HSE06 gives the (110) surface of FeCo2Pt5Ni2 (P2/m) (9.2 Å film) a net spin moment of 1.2 μ_B/atom.
RPA@r2SCAN predicts that Hf2TeSeH2I2 (Pm) has an enthalpy of mixing ΔH_mix from the R3m end members HfTeHI and HfSeHI of 6.405 meV/atom.
LDA gives the (110) surface of PbZrO3 (P21/c) (8.7 Å film) a valence band maximum below the vacuum level of 5.3 eV.
HSE06 gives the B_{i}⁰ defect in Sc4Si3 (I-43d) (28-atom simulation cell) a density of states within about 0.4 eV of the Fermi energy of 0.265 states/eV per atom.
PBEsol predicts that Co5CuAl6 (Cmmm) has a net spin moment of 0.0 μ_B/atom.
PBEsol predicts that the Ge_{Cu} defect (site 3 of 3) in eta2-AlCu (1 out of 15) has an energy of substitution of 1.8 eV.
PET-OMAD-S (machine-learned potential) gives the NbPtSi(010) surface (Pnma) (7.6 Å thin film) a surface energy γ of 2.4 J/m^2.
OFR2 gives the V_{W}⁰ defect (site 1 of 5) in W5Mo3 (Pmm2) (32-atom simulation cell) a density of states within about 0.4 eV of the Fermi energy of 0.543 states/eV per atom.
r2SCAN predicts that Ca2PdPt5Al4 (Cmmm) has a mean nearest-neighbour (NN) distance of palladium for a coordination number of 8 of 2.668 Å.
HSE06 predicts that MgSc4Ag (P4/mmm) has a density of states within about 0.2 eV of the Fermi energy of 1.131 states/eV per atom.
LDA+U gives Np2SO (P4/mmm) a volume of 19 Å3/atom.
HSE12s+SOC predicts that the (11-20) surface of LaYCu2Si2 (P-3m1) (6.2 Å film) (remark: doubtful: it includes the strain energy of another functional's geometry) has a surface energy γ of 1.6 J/m^2.
optPBE-vdW predicts that Mg8Ag6Sn (R-3) has a theoretical VBM–CBM gap of 0.0 eV.
PBEsol predicts that the MoCo3Al2(101) surface (P4/mmm) (7.9 Å thin film) has a surface energy γ of 3.1 J/m^2.
r2SCAN gives Ni3Sb (I4/mmm) a formation energy from the elements of -0.1 eV atom⁻¹. Experiment gives Ni3Sb (δ, Pmmn) a formation enthalpy of -75.3 kJ/mol.
HSE06 gives a film with its surfaces parallel to the (0001) planes of Ba2NiF6 (~9 Å thick, indexed on the ordered crystal's axes, outermost Ba replaced by Ca) a valence band maximum below the vacuum level of 7.7 eV.
r2SCAN predicts that the Sr3Au2Ge2(001) surface (C2/m) (21.7 Å thin film) has a WF of 3.0 eV.
CHGNet 0.3.0 (machine-learned potential) predicts that the MgFe6Ge6(10-11) surface (P6/mmm) (7.5 Å thin film) has a surface energy γ of 0.7 J/m^2.
PBEsol predicts that the Zn_{Cr}⁰ defect in ZnCr2Te4 (Fd-3m) (28-atom supercell, referenced to the pure elements) has an energy of formation of 0.1 eV.
rVV10 predicts that the Sr2YSbO6(11-20) surface (R-3) (11.7 Å thin film) (remark: doubtful: it includes the strain energy of another functional's geometry) has a surface energy γ of 1.4 J/m^2.
LDA predicts that the Zr_{Al} defect in high-temperature hexagonal barium aluminate (1 out of 12) (remark: doubtful: it includes the strain energy of another functional's geometry) has an energy of substitution of 1.8 eV.
TM predicts that a neutral In-on-Sb antisite in In2AsSb (Pmc21) (32-atom cell, from the pure elements) (remark: doubtful: it includes the strain energy of another functional's geometry) has an energy of formation of 1.6 eV.
r2SCAN predicts that the Pb_{Cu} defect (site 1 of 2) in kesterite-type copper zinc germanium sulfide (1 out of 8) has an energy of substitution of 2.4 eV.
optB88-vdW predicts that Nb3Co2RuSi3 (Amm2) has a theoretical VBM–CBM gap of 0.0 eV.